- Fe-Co-Al compound Fe3CoAl4 (P4/mmm, #123), transition: Néel: r²SCAN energy of the spin-disordered state relative to the magnetically ordered state 86 meV per spin, proportion of spin magnitude preserved under magnetic disorder 96 %, pressure of the spin-disordered paramagnetic state relative to the magnetically ordered state 0.3 GPa
- hexagonal MnNiGa (P6_3/mmc, #194), transition: Curie: r²SCAN energy of the spin-disordered state relative to the magnetically ordered state 75 meV per spin, proportion of spin magnitude preserved under magnetic disorder 100 %, pressure of the spin-disordered paramagnetic state relative to the magnetically ordered state 0.0 GPa
- Mn3GeN (I4/mcm), transition: Curie: r²SCAN energy of the spin-disordered state relative to the magnetically ordered state 111 meV per spin, proportion of spin magnitude preserved under magnetic disorder 99 %, pressure of the spin-disordered paramagnetic state relative to the magnetically ordered state 1.0 GPa